Simulation summary

rSCAN run on Al3PAs2 (space group Cmc21) finished: hole conductivity effective mass (directional harmonic mean) = 0.370 mₑ
PBE run on SiGeO4 (space group P21/c), +2.25% biaxial strain in the (001) plane, other dimensions held finished: hole conductivity effective mass (directional harmonic mean) = 1.402 mₑ, strain energy per atom = 12.82 meV atom⁻¹, ⟨σ∥⟩ (tension positive) = 10.17 GPa